First-principles data

wolframite InTaO4 in P2/c by PBE0 -> computed largest Eg near the Fermi energy 6.046 eV, computed E_LUMO − E_HOMO 6.046 eV
MgZnO2 (magnesium zinc oxide) in R-3m, point defect Mg_{Zn}^{0}, supercell of 28 atoms by SCAN -> computed largest Eg near the Fermi energy 3.174 eV, computed E_LUMO − E_HOMO 3.174 eV [lab value: Mg0.5Zn0.5O (alloy): band gap 4.5 eV (film, metastable solid solution)]
silicon carbide in P3m1, point defect Bi_{Si} (site 3 of 5), 1 in every 20 substituted by DFT-PBEsol -> computed largest Eg near the Fermi energy 1.582 eV, computed E_LUMO − E_HOMO 0.000 eV [lab value: undoped SiC (phase not stated): band gap 3.0 eV (298 K)]
SnSiC2 in P3m1, point defect In_{Sn} (site 2 of 3), 1 in every 12 substituted by revPBE+D3(BJ) -> computed largest Eg near the Fermi energy 0.942 eV, computed E_LUMO − E_HOMO 0.000 eV